Computed values

Within r2SCAN, interstitial C at the (211) twin boundary in C11b WSi2 (most stable site, one solute atom per 0.85 nm²) is found to have a shortest C-Si distance from the solute of 1.82 angstrom, a shortest C-W distance from the solute of 2.30 angstrom, an atoms-in-molecules (AIM) charge of the C solute atom of -2.61 e and a C solute Voronoi volume of 10.3 Å³. Within r2SCAN, interstitial C at the coincidence interface of C54 TiSi2(001) with Ru(0001) (most stable site, one solute atom per 0.79 nm², matched at 1:3 surface cells, rotated by 29.9°, Ru strained by 2% and 1.4%, with a the shortest axis and c the longest) (remark: an idealized interface, with no sites tried inside the Ru) is found to have a shortest C-Si distance from the solute of 1.93 angstrom, a shortest C-Ti distance from the solute of 2.50 angstrom, an atoms-in-molecules (AIM) charge of the C solute atom of -2.69 e and a C solute Voronoi volume of 9.0 Å³.